{"compound": "an As dangling bond (backed by two Ga) with S in place of the As near the interface of Al2O3 on As-terminated GaAs(001)", "system": "0.7 Å into the GaAs from interface 1, the upper As-terminated (001) face of GaAs against Al2O3", "method": "TASK", "remark": "one site in one model; one charge is only metastable; the carrier is trapped on other atoms nearby; the same calculation in HSE06 missed its lab check", "transition level above valence band of GaAs (+2/+1) [eV]": -0.77, "transition level above valence band of GaAs (+1/0) [eV]": -0.33}
{"compound": "Ga vacancy near the HfO2/GaAs(110) interface", "system": "3.3 Å into the GaAs from interface 2, the lower (110) face of GaAs against HfO2, at a site bonded to 4 As", "method": "HISS", "remark": "one site in one model; a metastable level in HSE06; the defect moves or rebonds away from this site; includes a wider rearrangement of the stack; not converged with the cell's size; the same calculation in HSE06 missed its lab check", "transition level above valence band of GaAs (+3/+2) [eV]": 0.67}
{"compound": "As vacancy near the heterointerface of In0.5Ga0.5P grown pseudomorphically on GaAs(001)", "system": "7.7 Å into the GaAs from interface 1, at a site bonded to 4 Ga", "method": "HISS", "remark": "one site in one model; a metastable level in HSE06; the defect moves or rebonds away from this site; not converged with the cell's size; the same calculation in HSE06 missed its lab check", "transition level above valence band of GaAs (-1/-2) [eV]": 1.25, "transition level above valence band of GaAs (-2/-3) [eV]": 0.81}